Relaxed structures from a DFT study of atomic Al adsorbed on Al/Co-terminated CoAl(110) precovered with 7.7 Al(CH3) per nm²

They can include metastable forms and reference structures, such as a clean host or a free molecule. Learned potentials proposed many of the starting structures, and made any amorphous part.

A slab (Al40C7Co32H21), relaxed in rev-vdW-DF2 with the first 32 atoms held:
100
Lattice="9.8332 0 0 -3.2777 9.2708 0 0 0 25" pbc="T T F"
Al 0 0 6
Co 2.458 0 6
Al 4.917 0 6
Co 7.375 0 6
Co -0.819 2.318 6
Al 1.639 2.318 6
Co 4.097 2.318 6
Al 6.555 2.318 6
Al -1.639 4.635 6
Co 0.819 4.635 6
Al 3.278 4.635 6
Co 5.736 4.635 6
Co -2.458 6.953 6
Al 0 6.953 6
Co 2.458 6.953 6
Al 4.917 6.953 6
Co 0.819 1.159 8.007
Al 3.278 1.159 8.007
Co 5.736 1.159 8.007
Al 8.194 1.159 8.007
Al 0 3.477 8.007
Co 2.458 3.477 8.007
Al 4.917 3.477 8.007
Co 7.375 3.477 8.007
Co -0.819 5.794 8.007
Al 1.639 5.794 8.007
Co 4.097 5.794 8.007
Al 6.555 5.794 8.007
Al -1.639 8.112 8.007
Co 0.819 8.112 8.007
Al 3.278 8.112 8.007
Co 5.736 8.112 8.007
Al 4.912 0.003 10.02
Al 1.644 2.314 9.998
Co 4.103 2.314 10.018
Al 6.548 2.316 10.013
Co 9 2.303 9.982
Al 3.286 4.634 10.018
Co 5.732 4.642 10.038
Al 8.177 4.647 9.997
Co 0.828 4.653 9.981
Al -0.001 6.96 10.012
Co 2.466 6.958 10.03
Al 4.921 6.95 10.039
Co 7.368 6.955 10.038
Al -3.274 9.263 10.019
Co -0.814 9.267 10.018
Co 4.095 9.263 10.031
Al -0.049 3.511 11.845
Al 3.226 1.196 12.02
Al 8.212 1.152 11.986
Al 4.92 3.462 12.016
Al 1.652 5.779 11.982
Al -1.624 8.113 12.019
Al 3.264 8.121 12.023
Co 0.805 1.187 12.058
Co 5.724 1.159 12.104
Co 2.427 3.481 12.056
Co 7.368 3.466 12.067
Co -0.811 5.804 12.065
Co 4.098 5.781 12.144
Al 6.572 5.783 12.071
Co 0.815 8.123 12.101
Co 5.749 8.116 12.144
Al 0.143 0.027 13.997
Al 4.779 0.095 13.983
Al 6.683 2.239 13.967
Al 1.07 2.721 13.97
Al -1.436 4.492 14.017
Al 3.304 4.489 13.996
Al 0.126 6.853 13.963
Al 4.822 7.019 14.018
C 7.564 5.101 15.733
H 6.518 4.762 15.787
H 7.555 6.2 15.779
C 4.402 0.344 15.911
C 7.14 1.981 15.884
C 3.5 4.101 15.937
C 0.555 6.488 15.869
C -2.726 9.257 15.944
C 4.496 7.254 15.959
H 8.157 2.345 16.092
H 0.533 5.407 16.07
H 1.554 6.867 16.121
H 1.424 0.617 16.178
H 7.09 0.919 16.162
H 4.456 1.403 16.194
H 3.255 3.05 16.151
H 4.468 8.318 16.232
H 0.125 9.239 16.17
H 4.514 4.301 16.319
H 3.55 6.797 16.275
H -2.52 8.242 16.319
H 9.54 0.384 16.525
H 6.449 2.523 16.547
H 2.802 4.714 16.528
H 1.846 9.074 16.541
H 8.078 4.735 16.633
H 5.296 6.788 16.554
H -0.159 6.971 16.554

A slab (Al40C7Co32H21), relaxed in rev-vdW-DF2 with the first 32 atoms held:
100
Lattice="9.8332 0 0 -3.2777 9.2708 0 0 0 25" pbc="T T F"
Al 0 0 6
Co 2.458 0 6
Al 4.917 0 6
Co 7.375 0 6
Co -0.819 2.318 6
Al 1.639 2.318 6
Co 4.097 2.318 6
Al 6.555 2.318 6
Al -1.639 4.635 6
Co 0.819 4.635 6
Al 3.278 4.635 6
Co 5.736 4.635 6
Co -2.458 6.953 6
Al 0 6.953 6
Co 2.458 6.953 6
Al 4.917 6.953 6
Co 0.819 1.159 8.007
Al 3.278 1.159 8.007
Co 5.736 1.159 8.007
Al 8.194 1.159 8.007
Al 0 3.477 8.007
Co 2.458 3.477 8.007
Al 4.917 3.477 8.007
Co 7.375 3.477 8.007
Co -0.819 5.794 8.007
Al 1.639 5.794 8.007
Co 4.097 5.794 8.007
Al 6.555 5.794 8.007
Al -1.639 8.112 8.007
Co 0.819 8.112 8.007
Al 3.278 8.112 8.007
Co 5.736 8.112 8.007
Al 4.912 0.003 10.039
Al 1.656 2.306 9.997
Co 4.101 2.311 10.038
Al 6.547 2.319 10.018
Co 9.005 2.3 9.981
Co 0.833 4.65 9.982
Al 3.285 4.637 10.012
Co 5.73 4.639 10.018
Al 8.189 4.639 9.998
Al -0.004 6.961 10.018
Co 2.46 6.962 10.031
Al 4.921 6.95 10.02
Co 7.37 6.957 10.018
Co -0.812 9.269 10.038
Co 4.09 9.266 10.03
Al 6.556 9.264 10.012
Al 0.049 3.442 11.846
Al 8.181 1.174 11.983
Al 4.912 3.491 12.016
Al 1.62 5.801 11.985
Al 6.607 5.758 12.02
Al -1.654 8.111 12.018
Al 3.291 8.103 12.023
Co 0.81 1.149 12.066
Al 3.261 1.17 12.071
Co 5.736 1.173 12.144
Co 2.465 3.487 12.066
Co 7.405 3.472 12.056
Co -0.805 5.767 12.057
Co 4.109 5.794 12.103
Co 0.806 8.108 12.144
Co 5.74 8.101 12.102
Al 9.708 0.099 13.964
Al 1.435 2.461 14.017
Al 6.529 2.464 13.996
Al -1.071 4.233 13.97
Al 3.147 4.715 13.966
Al -0.145 6.927 13.997
Al 5.053 6.857 13.983
Al 1.732 9.205 14.018
C 2.269 1.858 15.735
H 2.275 0.759 15.789
H 3.316 2.194 15.785
C 9.282 0.461 15.871
C 6.335 2.849 15.938
C 2.683 4.978 15.88
C 5.423 6.606 15.912
C -0.561 6.973 15.942
C 2.054 8.972 15.959
H 8.282 0.084 16.125
H -0.527 1.542 16.074
H 1.664 4.615 16.084
H 6.577 3.901 16.153
H 5.368 5.547 16.194
H 2.732 6.04 16.155
H -1.436 6.346 16.172
H 6.421 6.981 16.175
H 2.068 7.909 16.237
H 6.284 0.146 16.274
H 5.322 2.647 16.321
H -0.764 7.989 16.314
H 7.035 2.237 16.526
H 3.37 4.437 16.548
H 0.279 6.572 16.528
H 4.698 7.146 16.54
H 4.537 0.179 16.552
H 1.758 2.231 16.634
H -3.116 9.247 16.554

A slab (Al40C7Co32H21), relaxed in rev-vdW-DF2 with the first 32 atoms held:
100
Lattice="9.8332 0 0 -3.2777 9.2708 0 0 0 25" pbc="T T F"
Al 0 0 6
Co 2.458 0 6
Al 4.917 0 6
Co 7.375 0 6
Co -0.819 2.318 6
Al 1.639 2.318 6
Co 4.097 2.318 6
Al 6.555 2.318 6
Al -1.639 4.635 6
Co 0.819 4.635 6
Al 3.278 4.635 6
Co 5.736 4.635 6
Co -2.458 6.953 6
Al 0 6.953 6
Co 2.458 6.953 6
Al 4.917 6.953 6
Co 0.819 1.159 8.007
Al 3.278 1.159 8.007
Co 5.736 1.159 8.007
Al 8.194 1.159 8.007
Al 0 3.477 8.007
Co 2.458 3.477 8.007
Al 4.917 3.477 8.007
Co 7.375 3.477 8.007
Co -0.819 5.794 8.007
Al 1.639 5.794 8.007
Co 4.097 5.794 8.007
Al 6.555 5.794 8.007
Al -1.639 8.112 8.007
Co 0.819 8.112 8.007
Al 3.278 8.112 8.007
Co 5.736 8.112 8.007
Al 4.912 0.004 10.039
Al 1.655 2.306 9.997
Co 4.101 2.312 10.038
Al 6.546 2.319 10.018
Co 9.004 2.301 9.982
Co 0.832 4.65 9.982
Al 3.284 4.638 10.012
Co 5.73 4.64 10.018
Al 8.188 4.639 9.998
Al -0.004 6.961 10.018
Co 2.46 6.962 10.03
Al 4.92 6.95 10.02
Co 7.369 6.958 10.018
Co -0.813 9.27 10.038
Co 4.089 9.266 10.03
Al 6.555 9.264 10.012
Al 0.047 3.443 11.847
Al 8.18 1.175 11.984
Al 4.911 3.492 12.017
Al 1.619 5.802 11.983
Al 6.606 5.758 12.02
Al -1.655 8.112 12.016
Al 3.29 8.103 12.023
Co 0.81 1.15 12.066
Al 3.261 1.171 12.07
Co 5.735 1.173 12.144
Co 2.463 3.488 12.066
Co 7.404 3.473 12.056
Co -0.806 5.768 12.056
Co 4.108 5.795 12.103
Co 0.805 8.108 12.144
Co 5.739 8.102 12.103
Al 9.709 0.099 13.965
Al 1.438 2.46 14.017
Al 6.528 2.465 13.996
Al -1.075 4.237 13.97
Al 3.142 4.72 13.965
Al -0.149 6.93 13.996
Al 5.05 6.859 13.983
Al 1.729 9.207 14.018
C 2.268 1.874 15.742
H 2.287 0.775 15.799
H 3.31 2.224 15.798
C 9.289 0.46 15.873
C 6.332 2.851 15.938
C 2.661 4.998 15.873
C 5.406 6.606 15.915
C -0.58 6.986 15.937
C 2.047 8.982 15.961
H 8.295 0.072 16.135
H -0.532 1.543 16.073
H 1.645 4.624 16.073
H 2.694 6.064 16.133
H 6.6 3.896 16.159
H 5.368 5.544 16.19
H -1.478 6.389 16.156
H 6.393 6.999 16.192
H 6.307 0.101 16.259
H 5.312 2.674 16.314
H 1.996 7.927 16.261
H -0.75 8.008 16.313
H 7.012 2.219 16.53
H 0.24 6.553 16.53
H 4.664 7.129 16.537
H 4.569 0.252 16.55
H 1.746 2.244 16.635
H 3.348 4.475 16.554
H -3.099 9.258 16.554

A slab (Al40C7Co32H21), relaxed in rev-vdW-DF2 with the first 32 atoms held:
100
Lattice="9.8332 0 0 -3.2777 9.2708 0 0 0 25" pbc="T T F"
Al 0 0 6
Co 2.458 0 6
Al 4.917 0 6
Co 7.375 0 6
Co -0.819 2.318 6
Al 1.639 2.318 6
Co 4.097 2.318 6
Al 6.555 2.318 6
Al -1.639 4.635 6
Co 0.819 4.635 6
Al 3.278 4.635 6
Co 5.736 4.635 6
Co -2.458 6.953 6
Al 0 6.953 6
Co 2.458 6.953 6
Al 4.917 6.953 6
Co 0.819 1.159 8.007
Al 3.278 1.159 8.007
Co 5.736 1.159 8.007
Al 8.194 1.159 8.007
Al 0 3.477 8.007
Co 2.458 3.477 8.007
Al 4.917 3.477 8.007
Co 7.375 3.477 8.007
Co -0.819 5.794 8.007
Al 1.639 5.794 8.007
Co 4.097 5.794 8.007
Al 6.555 5.794 8.007
Al -1.639 8.112 8.007
Co 0.819 8.112 8.007
Al 3.278 8.112 8.007
Co 5.736 8.112 8.007
Co 2.455 0.006 10.038
Al 4.9 0.012 9.997
Co 7.384 0.017 9.982
Co -0.812 2.322 10.03
Al 1.644 2.314 10.039
Co 4.09 2.319 10.038
Al 6.555 2.325 10.012
Co 0.818 4.626 10.03
Al 3.282 4.628 10.018
Co 5.742 4.631 10.018
Al 8.19 4.638 10.02
Co -2.452 6.949 10.018
Co 2.445 6.939 9.982
Al 4.922 6.949 9.998
Al -0.007 6.951 10.012
Al -3.269 9.269 10.018
Al 3.23 8.146 11.846
Al 8.208 1.143 11.984
Al -0.013 3.485 12.023
Al 4.932 3.477 12.017
Al 1.658 5.786 11.983
Al 6.504 5.83 12.02
Al -1.634 8.097 12.017
Co 0.82 1.144 12.144
Al 3.295 1.147 12.07
Co 5.745 1.168 12.066
Co 2.472 3.48 12.144
Co 7.371 3.486 12.102
Co -0.83 5.794 12.102
Co 4.083 5.821 12.057
Co 0.814 8.1 12.066
Co 5.706 8.116 12.057
Al 6.679 2.219 13.965
Al 1.547 2.381 14.018
Al 3.424 4.66 13.996
Al 8.06 4.73 13.982
Al 0.134 6.869 13.964
Al 4.351 7.353 13.97
Al 1.842 9.126 14.014
Al 6.582 9.124 13.997
C 4.286 0.444 15.738
H 3.245 0.093 15.794
H 4.267 1.542 15.793
C 7.099 1.859 15.874
C 3.85 4.609 15.939
C 7.696 4.985 15.912
C 0.611 6.589 15.873
C -3.06 8.737 15.939
C 1.231 2.605 15.962
H 7.087 0.778 16.076
H 8.093 2.248 16.136
H 0.575 5.523 16.133
H 1.627 6.96 16.076
H 6.706 4.596 16.184
H 4.745 5.212 16.16
H -2.098 6.048 16.186
H 6.502 7.693 16.16
H 0.251 2.211 16.262
H 4.026 3.588 16.315
H 1.278 3.66 16.263
H -2.039 8.912 16.315
H 9.372 0.1 16.529
H 1.99 2.066 16.549
H -1.399 4.462 16.538
H 3.026 5.038 16.528
H 4.809 0.075 16.633
H 6.376 2.334 16.554
H -0.078 7.113 16.553
